Al3AsSb2 (P3m1), +3% uniaxial strain along [0001] / HSE06@PBE / calculated band gap 0.97 eV
rock-salt SrSe (Fm-3m), at 4 GPa / GW (G0W0@PBE) / calculated band gap 3.22 eV [measured: SrSe (NaCl structure, Fm-3m) at ambient pressure: band gap = 3.81 eV (2 K, indirect, X-Gamma)]
BaSrCd4As4 (C2/m) / HSE06@PBE / calculated band gap 0.85 eV
antifluorite Li2Se (Fm-3m) / PBE+D3(BJ) / calculated band gap 2.92 eV
In1 N3 Sc2 (P3m1, No. 156) / PBEsol / calculated band gap 1.68 eV
zinc-blende AlAs (F-43m) / GW (G0W0@PBE) / calculated band gap 2.02 eV [measured: band gap = 2.2 eV (zinc blende, 300 K)]
rhombohedral KNbO3 (R3m, No. 160), pressurized to 2 GPa / GW (G0W0@PBE) / calculated band gap 3.32 eV
C1 Ge1 Mo2 (P63/mmc, No. 194), using the Ti2CGe cell parameters / AM05 / calculated band gap 0.00 eV
Ga1 N2 Sc1 (R-3m, No. 166) / GW (G0W0@PBE) / calculated band gap 2.60 eV
wurtzite BP, under biaxial strain of +2% in the (0001) plane, other dimensions fixed / PBEsol / calculated band gap 0.99 eV [measured: unstrained BP (zinc blende, F-43m): band gap = 2.0 eV]
GaAl2BN4 (I-42m), +1.6% biaxial strain in the (100) plane, other dimensions held / HSE06@PBE / calculated band gap 4.30 eV
Br6 Fe1 Mg2 (Fm-3m, No. 225) / r2SCAN / calculated band gap 0.00 eV